Computed values

When a (3 1 -1) slab of Sr2PdIrO6 in C2/m (O-terminated, with O, O and Sr2PdIr beneath, from the bulk band edges) is calculated with HSE06 hybrid DFT, the IP is 6.22 eV. When a (1 0 0) slab of BaLaCuO2(BO3) in P4bm (terminated by a half-occupied layer of O, with O beneath, from the bulk band edges) is calculated with r2SCAN meta-GGA, the IP is 5.46 eV. When a (2 1 1) slab of cubic BaTiO3 (terminated by a half-occupied layer of O, with BaTiO beneath) is calculated with r2SCAN meta-GGA, the γ_surf is 0.88 J/m². We ran r2SCAN+rVV10 with HSE06 band edges on a Cr-on-Mo substitution in 3R-MoSeS in R3m (in the growth that favours it most) and found that its defect formation energy at the valence band maximum (q = 0) is 0.93 eV, its defect formation energy at the valence band maximum (q = -1) is 1.72 eV and its defect formation energy at the valence band maximum (q = -2) is 3.01 eV. When Sb on Se's site in Hg2P2Se6 in C2/c (site 8f at 0.13 0.2 0.61, in the growth that favours it most) is calculated with r2SCAN+rVV10 with HSE06 band edges (remark: further charges may be stable), the defect formation energy at the valence band maximum (q = +3) is -0.36 eV, the defect formation energy at the valence band maximum (q = +2) is 0.47 eV, the defect formation energy at the valence band maximum (q = +1) is 0.56 eV and the defect formation energy at the valence band maximum (q = -1) is 2.25 eV. We ran r2SCAN meta-GGA on a (10-10) slab of ScPdGe in P-62m (Pd-terminated, with Ge beneath) and found that its vacuum work function is 4.28 eV. We ran r2SCAN meta-GGA on a dilute Te impurity in hexagonal WC in P-6m2 (remark: it replaces W) and found that its solution energy referenced to the solute chemical potential at saturation is 7.02 eV and its solute misfit volume is 5.2 Å³ per solute atom. We ran HSE06 hybrid DFT on a random substitutional alloy of ZnS0.033O0.967 in P6_3mc and found that its calculated Eg is 2.47 eV.